First-principles data

compound	space group	functional	remark	result
CaSnP₂	I-42d	LDA	doubtful: the cell is unstable against strain in DFT	elastic constant C11 125.0 GPa; elastic constant C12 50.27 GPa; elastic constant C13 37.46 GPa; elastic constant C33 31.77 GPa; elastic constant C44 17.04 GPa
CuSnSb	P3m1	SevenNet-l3i5 (machine-learned potential)	doubtful: it relaxed to a cell whose proportions differ from the given one's by over 8%	elastic constant C11 45.95 GPa; elastic constant C12 31.95 GPa; elastic constant C13 22.74 GPa; elastic constant C33 48.71 GPa; elastic constant C44 -4.01 GPa
Ti4CuC2Sb	P-6m2	PBEsol	doubtful: the cell is unstable against strain in DFT	elastic constant C11 247.0 GPa; elastic constant C12 121.2 GPa; elastic constant C13 99.97 GPa; elastic constant C33 217.8 GPa; elastic constant C44 -39.29 GPa
Rb2HgGeSe4	I-4	PBEsol	doubtful: the cell is unstable against strain in DFT	elastic constant C11 40.78 GPa; elastic constant C12 27.69 GPa; elastic constant C13 15.24 GPa; elastic constant C33 21.59 GPa; elastic constant C44 7.87 GPa
Pt3CuAl2	P4/mmm	PBEsol	doubtful: the cell is unstable against strain in DFT	elastic constant C11 213.0 GPa; elastic constant C12 238.9 GPa; elastic constant C13 153.8 GPa; elastic constant C33 378.2 GPa; elastic constant C44 89.55 GPa
KCsS	P6₃/mmc	MACE-MPA-0 (machine-learned potential)	-	elastic constant C11 20.72 GPa; elastic constant C12 34.76 GPa; elastic constant C13 7.53 GPa; elastic constant C33 29.31 GPa; elastic constant C44 8.96 GPa
Na₃BiS₄	I-43m	MACE-MPA-0 (machine-learned potential)	-	elastic constant C11 31.93 GPa; elastic constant C12 9.26 GPa; elastic constant C44 -1.20 GPa
LiKO	R3m	MACE-MPA-0 (machine-learned potential)	-	elastic constant C11 78.88 GPa; elastic constant C12 20.46 GPa; elastic constant C13 13.66 GPa; elastic constant C33 97.30 GPa; elastic constant C44 0.34 GPa
ZnPb₂HgS₄	P-42m	PET-OMat-S (machine-learned potential)	doubtful: the cell is unstable against strain in DFT	elastic constant C11 47.09 GPa; elastic constant C12 37.29 GPa; elastic constant C13 40.01 GPa; elastic constant C33 59.53 GPa; elastic constant C44 -25.46 GPa
LaZnSi	P4/nmm	PET-OMAD-S (machine-learned potential)	-	elastic constant C11 62.20 GPa; elastic constant C12 63.49 GPa; elastic constant C13 31.85 GPa; elastic constant C33 52.28 GPa; elastic constant C44 23.86 GPa
LiYS₂	R3m	PET-OMat-S (machine-learned potential)	doubtful: the cell is unstable against strain in DFT	elastic constant C11 99.52 GPa; elastic constant C12 28.14 GPa; elastic constant C13 9.13 GPa; elastic constant C33 85.80 GPa; elastic constant C44 -32.43 GPa
PbHg₃Te₄	P-43m	PET-MAD-S 1.6+D3(BJ) (machine-learned potential)	-	elastic constant C11 41.40 GPa; elastic constant C12 33.68 GPa; elastic constant C44 -2.03 GPa
Hf₂As₂Se	P-3m1	PET-MAD-S 1.6 (machine-learned potential)	-	elastic constant C11 80.19 GPa; elastic constant C12 77.95 GPa; elastic constant C13 50.66 GPa; elastic constant C33 130.3 GPa; elastic constant C44 15.78 GPa
TiTaMo2Ge2	P4mm	PBEsol	doubtful: the cell is unstable against strain in DFT	elastic constant C11 203.6 GPa; elastic constant C12 269.2 GPa; elastic constant C13 117.1 GPa; elastic constant C33 385.5 GPa; elastic constant C44 63.38 GPa
CaSiAs₂	I-42d	PET-MAD-S 1.6+D3(BJ) (machine-learned potential)	doubtful: the cell is unstable against strain in DFT	elastic constant C11 132.5 GPa; elastic constant C12 51.48 GPa; elastic constant C13 35.13 GPa; elastic constant C33 46.88 GPa; elastic constant C44 21.62 GPa
Au₂In₂SnSb	R3m	SevenNet-l3i5 (machine-learned potential)	-	elastic constant C11 72.08 GPa; elastic constant C12 60.83 GPa; elastic constant C13 63.40 GPa; elastic constant C33 72.70 GPa; elastic constant C44 3.12 GPa
TiTaSb	I4/mmm	SevenNet-0 (machine-learned potential)	-	elastic constant C11 89.82 GPa; elastic constant C12 89.63 GPa; elastic constant C13 98.77 GPa; elastic constant C33 224.4 GPa; elastic constant C44 -4.70 GPa
Zn₂CuAs	Fm-3m	PET-OMat-S (machine-learned potential)	doubtful: the cell is unstable against strain in DFT	elastic constant C11 59.50 GPa; elastic constant C12 89.27 GPa; elastic constant C44 -2.70 GPa
BiSeO	I4/mmm	SevenNet-0 (machine-learned potential)	-	elastic constant C11 98.50 GPa; elastic constant C12 66.20 GPa; elastic constant C13 46.81 GPa; elastic constant C33 71.80 GPa; elastic constant C44 -3.10 GPa
LuSbO4	I41/a	PBEsol	doubtful: the cell is unstable against strain in DFT	elastic constant C11 285.0 GPa; elastic constant C12 137.9 GPa; elastic constant C13 77.18 GPa; elastic constant C33 231.6 GPa; elastic constant C44 25.91 GPa
MgPbZnSe₃	P3m1	BLYP	doubtful: the cell is unstable against strain in DFT	elastic constant C11 51.04 GPa; elastic constant C12 27.96 GPa; elastic constant C13 22.41 GPa; elastic constant C33 61.03 GPa; elastic constant C44 -8.98 GPa
ZnInGe	P4/nmm	HSE06	-	elastic constant C11 49.91 GPa; elastic constant C12 42.82 GPa; elastic constant C13 62.36 GPa; elastic constant C33 50.97 GPa; elastic constant C44 -21.08 GPa
LiN3	R-3m	PET-MAD-S 1.6 (machine-learned potential)	doubtful: the cell is unstable against strain in DFT	elastic constant C11 59.55 GPa; elastic constant C12 20.36 GPa; elastic constant C13 16.27 GPa; elastic constant C33 182.1 GPa; elastic constant C44 -8.19 GPa
TiCu₂Ir	Fm-3m	HSE06	doubtful: the cell is unstable against strain in DFT	elastic constant C11 94.30 GPa; elastic constant C12 253.6 GPa; elastic constant C44 108.5 GPa